According to GGA-PBEsol, PbSi₃C₂Ge₂ (#156) has a density of 5.957 g/cm³, a mean distance to the nearest neighbour of 2.180 Å, a lattice constant a of 3.169 Å, a lattice constant c of 14.77 Å and a mean distance from the Pb site to its 10 nearest neighbours of 3.171 Å. According to GGA-PBE, TaW (#65) has a density of 17.77 g/cm³, a mean distance to the nearest neighbour of 2.791 Å, a lattice constant a of 3.241 Å, a lattice constant b of 4.628 Å, a lattice constant c of 4.544 Å and a shortest distance from W to another atom of 2.791 Å. According to GGA-PBE, ordered HgS₀.₆Te₀.₄ (#160) has a density of 7.320 g/cm³, a mean distance to the nearest neighbour of 2.641 Å, a lattice constant a of 4.419 Å, a lattice constant c of 54.49 Å and a mean distance from the Hg site to its 4 nearest neighbours of 2.718 Å. At the rev-vdW-DF2 level, PbZnTiO4 (I4mm) shows a density of 6.782 g/cm³, a mean distance to the nearest neighbour of 2.089 Å, a lattice constant a of 3.673 Å, a lattice constant c of 13.95 Å and a mean distance from the Zn site to its 4 nearest neighbours of 1.944 Å. At the rev-vdW-DF2 level, AlB₂Sb₃ (#42) shows a density of 4.555 g/cm³, a mean distance to the nearest neighbour of 2.222 Å, a lattice constant a of 3.936 Å, a lattice constant c of 20.90 Å and a mean distance from the Sb site to its first shell of neighbours of 2.194 Å. At the GGA-PBEsol level, Sr₃Ti₂SnO₉ (#123) shows a density of 5.574 g/cm³, a mean distance to the nearest neighbour of 2.114 Å, a lattice constant a of 3.956 Å, a lattice constant c of 11.83 Å and a mean distance from the Sr site to its 12 nearest neighbours of 2.795 Å. At the GGA-PBEsol level, PbSi2N4 (P21/m) shows a density of 5.847 g/cm³, a mean distance to the nearest neighbour of 1.783 Å, a lattice constant a of 8.087 Å, a lattice constant b of 3.084 Å, a lattice constant c of 8.308 Å and a β of the conventional cell of 118.9 °. According to PBE+D3(BJ), InAs (#129) has a density of 6.742 g/cm³, a mean distance to the nearest neighbour of 2.802 Å, a lattice constant a of 4.610 Å, a lattice constant c of 4.398 Å and a mean distance from the As site to its 4 nearest neighbours of 2.802 Å. Measurements on InAs (zincblende, F-43m) find a density of 5.667 g/cm³.